Compound  Symmetry  Theory  Remark  Result
LaRu3GeSi  P63/mmc, #194  r2SCAN  doubtful: it includes the strain energy of another functional's geometry  formation energy -0.6 eV per atom
Zn4S3Te  P3m1, #156  Stillinger-Weber (force field)  without LO-TO splitting  highest zone-center phonon 449 cm⁻¹